Calculations on the etch step (*O)2Si(OH)2 + HF(g) → (*O)2SiF(OH) + H2O(g) (HF replacing OH, with a neighbouring group of the surface as the proton's relay) on α-quartz SiO2(0001) with 9.7 geminal silanols per nm² (1.44 nm² cell) with r²SCAN+rVV10 yield a r(Si-F) at the TS, bond formed of 2.28 angstrom, a O-H distance at the transition state (a bond that the reaction forms, shorter of two) of 1.04 Å, a O-H distance at the transition state (a bond that the reaction forms, longer of two) of 1.07 Å, a F-H separation at the saddle point (bond broken in the reaction) of 1.33 angstrom, an O-H separation at the saddle point (bond broken in the reaction) of 1.47 angstrom and a Si-O separation at the saddle point (bond broken in the reaction) of 1.74 angstrom.